{"formula": "reaction Rh(C2H4)2(Cp)* → Rh(cyclo[CCHCHCHCH])(C2H4)2* + H* on Rh(111) precovered with 12.7 H per nm²", "case": "cell cross-section 1.57 nm^2", "xc": "rev-vdW-DF2", "remark": "this method missed its lab check on clean surfaces' barriers; any barrier to entering the layer is left out", "energy of the transition state relative to the gas-phase reactant [eV]": -0.65}
{"formula": "reaction Ru(EtCp)(dmpd)* → Ru(EtCp)* + dmpd* on Ru(0001) precovered with 10.1 H per nm²", "case": "1.59 nm² cell, dmpd: 2,4-dimethylpentadienyl", "xc": "rev-vdW-DF2", "remark": "this method missed its lab check on clean surfaces' barriers; the search may have missed a lower arrangement of the layer; any barrier to entering the layer is left out; only an estimate, as no saddle converged; further bonds break past the saddle", "energy of the transition state relative to the gas-phase reactant [eV]": -0.63}
{"formula": "MoO2Cl2* → MoOCl2* + O* on Mo(110) already carrying 5.3 × 10¹⁴ Cl adatoms/cm²", "case": "cell cross-section 1.12 nm^2", "xc": "RPBE//rev-vdW-DF2", "remark": "the layer rearranges into a higher form than its reference, and a lower one may exist", "energy of the transition state relative to the gas-phase reactant [eV]": -1.25, "energy of the transition state less that on the clean surface, both relative to the gas [eV]": 1.56}